Calculated properties

Formula & Symmetry & Theory & Remark & Energy of mixing from Ba3SnO and Ba3GeO in the Pm-3m structure [meV/atom] \\
\hline
Ba6SnGeO2 & Fm-3m & PBEsol & doubtful: the cell and its end members may not have kept one structure & 2.119 \\